{"compound": "BiSbTe3", "space_group": "R3m", "method": "PET-OMAD-S+D3(BJ) (machine-learned potential)", "bulk modulus [GPa]": 44}